{"formula": "thermal ALD Ru on Ru(0001), pulse sequence Ru3(CO)12 → O2 → H2", "case": "doses: 10 Pa for 2 s then 100 Pa for 10 s then 100 Pa for 10 s, with 5 s purges", "xc": "a mean-field microkinetic model on r2SCAN+rVV10//rev-vdW-DF2 (worse than guessing on published processes)", "remark": "this model missed its lab check; the model has no sink for the precursor's carbon, so any that stays limits growth; no sign that the precursor is stable", "top of the ALD temperature window over a 50 to 400 °C sweep [°C]": 125}
{"formula": "thermal ALD of Rh on Rh(111) from Rh(MeCp)(chd), then N2H4", "case": "doses: 10 Pa for 2 s then 100 Pa for 10 s, with 5 s purges, chd: 1,3-cyclohexadiene", "xc": "a mean-field microkinetic model on r2SCAN+rVV10//rev-vdW-DF2 (worse than guessing on published processes)", "remark": "this model missed its lab check; the model has no sink for the precursor's carbon, so any that stays limits growth; no sign that the precursor is stable; the slab's lower magnetic state isn't used", "top of the ALD temperature window over a 50 to 400 °C sweep [°C]": 400}